{"compound": "single gas-phase pair of neutral Na and Sb atoms", "system": "most stable electronic state found", "method": "scalar-relativistic r²SCAN", "HOMO energy at 0.5 Å [eV]": -5.07, "HOMO energy at 0.6 Å [eV]": -4.92, "HOMO energy at 0.7 Å [eV]": -5.14, "HOMO energy at 0.8 Å [eV]": -5.35, "HOMO energy at 0.9 Å [eV]": -5.65, "HOMO energy at 1 Å [eV]": -5.19}
{"compound": "single gas-phase pair of neutral Zn and Sb atoms", "system": "most stable electronic state found", "method": "scalar-relativistic r²SCAN", "HOMO energy at 2.2 Å [eV]": -4.54, "HOMO energy at 2.4 Å [eV]": -4.46, "HOMO energy at 2.6 Å [eV]": -4.63}
{"compound": "an isolated pair of neutral Sb and I atoms", "system": "lowest electronic state found", "method": "scalar-relativistic r²SCAN", "HOMO energy at 2.4 Å [eV]": -5.13}
{"compound": "single gas-phase pair of neutral H and Au atoms", "system": "most stable electronic state found", "method": "scalar-relativistic r²SCAN", "HOMO energy at 0.7 Å [eV]": -6.89, "HOMO energy at 0.8 Å [eV]": -6.86, "HOMO energy at 0.9 Å [eV]": -6.83, "HOMO energy at 1 Å [eV]": -6.80, "HOMO energy at 1.1 Å [eV]": -6.76, "HOMO energy at 1.2 Å [eV]": -6.73}
{"compound": "single gas-phase pair of neutral Ar and Kr atoms", "system": "most stable electronic state found", "method": "scalar-relativistic r²SCAN", "HOMO energy at 0.2 Å [eV]": -5.50, "HOMO energy at 0.25 Å [eV]": -6.15, "HOMO energy at 0.3 Å [eV]": -5.90, "HOMO energy at 0.35 Å [eV]": -6.01, "HOMO energy at 0.4 Å [eV]": -5.03, "HOMO energy at 0.45 Å [eV]": -4.46}
{"compound": "an isolated pair of neutral Te and Bi atoms", "system": "lowest electronic state found", "method": "scalar-relativistic r²SCAN", "HOMO energy at 0.9 Å [eV]": -2.49, "HOMO energy at 1 Å [eV]": -2.06, "HOMO energy at 1.1 Å [eV]": -2.20, "HOMO energy at 1.2 Å [eV]": -2.41, "HOMO energy at 1.3 Å [eV]": -2.62, "HOMO energy at 1.4 Å [eV]": -2.81}
{"compound": "single gas-phase pair of neutral Cl and Sc atoms", "system": "most stable electronic state found", "method": "scalar-relativistic r²SCAN", "HOMO energy at 0.45 Å [eV]": -2.83, "HOMO energy at 0.5 Å [eV]": -3.13, "HOMO energy at 0.6 Å [eV]": -5.57, "HOMO energy at 0.7 Å [eV]": -4.82, "HOMO energy at 0.8 Å [eV]": -4.57, "HOMO energy at 0.9 Å [eV]": -3.59}
{"compound": "single gas-phase pair of neutral B and Ga atoms", "system": "most stable electronic state found", "method": "scalar-relativistic r²SCAN", "HOMO energy at 0.1 Å [eV]": -8.74, "HOMO energy at 0.125 Å [eV]": -8.52, "HOMO energy at 0.15 Å [eV]": -8.22, "HOMO energy at 0.2 Å [eV]": -7.86, "HOMO energy at 0.25 Å [eV]": -7.81, "HOMO energy at 0.3 Å [eV]": -7.83}
{"compound": "single gas-phase pair of neutral Mg and Ba atoms", "system": "most stable electronic state found", "method": "scalar-relativistic r²SCAN", "HOMO energy at 1.8 Å [eV]": -3.43, "HOMO energy at 2 Å [eV]": -3.28, "HOMO energy at 2.2 Å [eV]": -3.03, "HOMO energy at 2.4 Å [eV]": -2.76, "HOMO energy at 2.6 Å [eV]": -2.53, "HOMO energy at 2.8 Å [eV]": -2.36}
{"compound": "single gas-phase pair of neutral Ca and Ir atoms", "system": "most stable electronic state found", "method": "scalar-relativistic r²SCAN", "HOMO energy at 0.7 Å [eV]": -2.56, "HOMO energy at 0.8 Å [eV]": -3.18, "HOMO energy at 0.9 Å [eV]": -3.31, "HOMO energy at 1 Å [eV]": -3.34, "HOMO energy at 1.1 Å [eV]": -3.31, "HOMO energy at 1.2 Å [eV]": -3.27}
{"compound": "single gas-phase pair of neutral Te and Os atoms", "system": "most stable electronic state found", "method": "scalar-relativistic r²SCAN", "HOMO energy at 0.4 Å [eV]": -5.64, "HOMO energy at 0.45 Å [eV]": -5.22, "HOMO energy at 0.5 Å [eV]": -4.87, "HOMO energy at 0.6 Å [eV]": -2.55, "HOMO energy at 0.7 Å [eV]": -3.32, "HOMO energy at 0.8 Å [eV]": -4.07}
{"compound": "single gas-phase pair of neutral B and Mg atoms", "system": "most stable electronic state found", "method": "scalar-relativistic r²SCAN", "HOMO energy at 2.2 Å [eV]": -4.36}
{"compound": "an isolated pair of neutral As and Kr atoms", "system": "lowest electronic state found", "method": "scalar-relativistic r²SCAN", "HOMO energy at 1.3 Å [eV]": -3.22, "HOMO energy at 1.4 Å [eV]": -3.33, "HOMO energy at 1.5 Å [eV]": -3.43, "HOMO energy at 1.6 Å [eV]": -3.53, "HOMO energy at 1.8 Å [eV]": -3.71, "HOMO energy at 2 Å [eV]": -3.86}
{"compound": "single gas-phase pair of neutral Al and Nb atoms", "system": "most stable electronic state found", "method": "scalar-relativistic r²SCAN", "HOMO energy at 0.5 Å [eV]": -4.28, "HOMO energy at 0.6 Å [eV]": -4.54, "HOMO energy at 0.7 Å [eV]": -4.21, "HOMO energy at 0.8 Å [eV]": -4.11, "HOMO energy at 0.9 Å [eV]": -3.95, "HOMO energy at 1 Å [eV]": -3.69}
{"compound": "single gas-phase pair of neutral H and N atoms", "system": "most stable electronic state found", "method": "scalar-relativistic r²SCAN", "HOMO energy at 0.25 Å [eV]": -9.83, "HOMO energy at 0.3 Å [eV]": -9.58, "HOMO energy at 0.35 Å [eV]": -9.41, "HOMO energy at 0.4 Å [eV]": -9.28, "HOMO energy at 0.45 Å [eV]": -9.17, "HOMO energy at 0.5 Å [eV]": -9.08}
{"compound": "an isolated pair of neutral C and Fe atoms", "system": "lowest electronic state found", "method": "scalar-relativistic r²SCAN", "HOMO energy at 0.8 Å [eV]": -2.06, "HOMO energy at 0.9 Å [eV]": -3.75, "HOMO energy at 1 Å [eV]": -4.01, "HOMO energy at 1.1 Å [eV]": -4.29, "HOMO energy at 1.2 Å [eV]": -4.56, "HOMO energy at 1.3 Å [eV]": -4.78}
{"compound": "single gas-phase pair of neutral He and Bi atoms", "system": "most stable electronic state found", "method": "scalar-relativistic r²SCAN", "HOMO energy at 1.4 Å [eV]": -4.38, "HOMO energy at 1.5 Å [eV]": -4.32, "HOMO energy at 1.6 Å [eV]": -4.28, "HOMO energy at 1.8 Å [eV]": -4.23, "HOMO energy at 2 Å [eV]": -4.20, "HOMO energy at 2.2 Å [eV]": -4.65}
{"compound": "single gas-phase pair of neutral S and Lu atoms", "system": "most stable electronic state found", "method": "scalar-relativistic r²SCAN", "HOMO energy at 1.2 Å [eV]": -3.81, "HOMO energy at 1.3 Å [eV]": -4.10, "HOMO energy at 1.4 Å [eV]": -4.03, "HOMO energy at 1.5 Å [eV]": -4.17, "HOMO energy at 1.6 Å [eV]": -4.05, "HOMO energy at 1.8 Å [eV]": -4.15}
{"compound": "single gas-phase pair of neutral F and Xe atoms", "system": "most stable electronic state found", "method": "scalar-relativistic r²SCAN", "HOMO energy at 0.5 Å [eV]": -2.55, "HOMO energy at 0.6 Å [eV]": -3.28, "HOMO energy at 0.7 Å [eV]": -3.39, "HOMO energy at 0.8 Å [eV]": -3.22, "HOMO energy at 0.9 Å [eV]": -3.06, "HOMO energy at 1 Å [eV]": -3.02}
{"compound": "single gas-phase pair of neutral Cl and Rb atoms", "system": "most stable electronic state found", "method": "scalar-relativistic r²SCAN", "HOMO energy at 0.2 Å [eV]": -5.61, "HOMO energy at 0.25 Å [eV]": -6.36, "HOMO energy at 0.3 Å [eV]": -6.36, "HOMO energy at 0.35 Å [eV]": -5.84, "HOMO energy at 0.4 Å [eV]": -4.83, "HOMO energy at 0.45 Å [eV]": -4.14}
{"compound": "single gas-phase pair of neutral V and Ru atoms", "system": "most stable electronic state found", "method": "scalar-relativistic r²SCAN", "HOMO energy at 0.25 Å [eV]": -4.33, "HOMO energy at 0.3 Å [eV]": -6.50, "HOMO energy at 0.35 Å [eV]": -6.41, "HOMO energy at 0.4 Å [eV]": -4.88, "HOMO energy at 0.45 Å [eV]": -3.36, "HOMO energy at 0.5 Å [eV]": -2.98}
{"compound": "single gas-phase pair of neutral Rh and Re atoms", "system": "most stable electronic state found", "method": "scalar-relativistic r²SCAN", "HOMO energy at 0.9 Å [eV]": -4.61, "HOMO energy at 1 Å [eV]": -4.50, "HOMO energy at 1.1 Å [eV]": -4.46, "HOMO energy at 1.2 Å [eV]": -3.50, "HOMO energy at 1.3 Å [eV]": -3.72, "HOMO energy at 1.4 Å [eV]": -3.89}
{"compound": "an isolated pair of neutral As and La atoms", "system": "lowest electronic state found", "method": "scalar-relativistic r²SCAN", "HOMO energy at 0.7 Å [eV]": -3.38, "HOMO energy at 0.8 Å [eV]": -2.90, "HOMO energy at 0.9 Å [eV]": -3.14, "HOMO energy at 1 Å [eV]": -3.02, "HOMO energy at 1.1 Å [eV]": -2.58, "HOMO energy at 1.2 Å [eV]": -2.22}
{"compound": "single gas-phase pair of neutral Mg and Pb atoms", "system": "most stable electronic state found", "method": "scalar-relativistic r²SCAN", "HOMO energy at 0.6 Å [eV]": -5.65, "HOMO energy at 0.7 Å [eV]": -5.72, "HOMO energy at 0.8 Å [eV]": -6.13, "HOMO energy at 0.9 Å [eV]": -6.23, "HOMO energy at 1 Å [eV]": -5.34, "HOMO energy at 1.1 Å [eV]": -4.92}
{"compound": "single gas-phase pair of neutral Rb and Re atoms", "system": "most stable electronic state found", "method": "scalar-relativistic r²SCAN", "HOMO energy at 0.35 Å [eV]": -3.49, "HOMO energy at 0.4 Å [eV]": -4.97, "HOMO energy at 0.45 Å [eV]": -5.95, "HOMO energy at 0.5 Å [eV]": -6.05, "HOMO energy at 0.6 Å [eV]": -5.88, "HOMO energy at 0.7 Å [eV]": -5.76}
{"compound": "an isolated pair of neutral Y and Cd atoms", "system": "lowest electronic state found", "method": "scalar-relativistic r²SCAN", "HOMO energy at 0.7 Å [eV]": -3.58, "HOMO energy at 0.8 Å [eV]": -2.83, "HOMO energy at 0.9 Å [eV]": -2.75, "HOMO energy at 1 Å [eV]": -2.93, "HOMO energy at 1.1 Å [eV]": -3.14, "HOMO energy at 1.2 Å [eV]": -3.28}
{"compound": "single gas-phase pair of neutral Sr and Hf atoms", "system": "most stable electronic state found", "method": "scalar-relativistic r²SCAN", "HOMO energy at 2.4 Å [eV]": -2.65, "HOMO energy at 2.6 Å [eV]": -2.93, "HOMO energy at 2.8 Å [eV]": -3.10}
{"compound": "single gas-phase pair of neutral Nb and Au atoms", "system": "most stable electronic state found", "method": "scalar-relativistic r²SCAN", "HOMO energy at 0.8 Å [eV]": -3.00, "HOMO energy at 0.9 Å [eV]": -2.99, "HOMO energy at 1 Å [eV]": -3.34, "HOMO energy at 1.1 Å [eV]": -3.78, "HOMO energy at 1.2 Å [eV]": -3.93, "HOMO energy at 1.3 Å [eV]": -3.75}
{"compound": "single gas-phase pair of neutral Cr and Hf atoms", "system": "most stable electronic state found", "method": "scalar-relativistic r²SCAN", "HOMO energy at 0.7 Å [eV]": -5.02, "HOMO energy at 0.8 Å [eV]": -5.28, "HOMO energy at 0.9 Å [eV]": -4.75, "HOMO energy at 1 Å [eV]": -4.44, "HOMO energy at 1.1 Å [eV]": -4.25, "HOMO energy at 1.2 Å [eV]": -3.48}
{"compound": "single gas-phase pair of neutral Ru and In atoms", "system": "most stable electronic state found", "method": "scalar-relativistic r²SCAN", "HOMO energy at 0.8 Å [eV]": -5.34, "HOMO energy at 0.9 Å [eV]": -5.60, "HOMO energy at 1 Å [eV]": -5.38, "HOMO energy at 1.1 Å [eV]": -4.88, "HOMO energy at 1.2 Å [eV]": -4.50, "HOMO energy at 1.3 Å [eV]": -4.28}
{"compound": "single gas-phase pair of neutral P and Tc atoms", "system": "most stable electronic state found", "method": "scalar-relativistic r²SCAN", "HOMO energy at 1.1 Å [eV]": -4.02, "HOMO energy at 1.2 Å [eV]": -3.20, "HOMO energy at 1.3 Å [eV]": -3.90, "HOMO energy at 1.4 Å [eV]": -3.88, "HOMO energy at 1.5 Å [eV]": -3.72, "HOMO energy at 1.6 Å [eV]": -3.70}
{"compound": "single gas-phase pair of neutral Mg and I atoms", "system": "most stable electronic state found", "method": "scalar-relativistic r²SCAN", "HOMO energy at 0.5 Å [eV]": -2.58, "HOMO energy at 0.6 Å [eV]": -3.26, "HOMO energy at 0.7 Å [eV]": -2.46, "HOMO energy at 0.8 Å [eV]": -2.52, "HOMO energy at 0.9 Å [eV]": -2.73, "HOMO energy at 1 Å [eV]": -2.85}